{"compound": "hexagonal GaN", "system": "Fe substituting for Ga neighboring Be substituting for Ga (FeGa–BeGa), charge -1, spin 5/2, about C1 symmetry, nucleus: Ga with 4 N at 1.94 to 1.96 Å, 3.24 Å from the atom with the most spin", "method": "PBEsol on HSE06 geometries", "remark": "the isotropic part lacks core polarization", "⁶⁹Ga isotropic hyperfine coupling [MHz]": 10.9, "b(⁶⁹Ga) (axial hf term, A∥ = a + 2b) [MHz]": 1.06}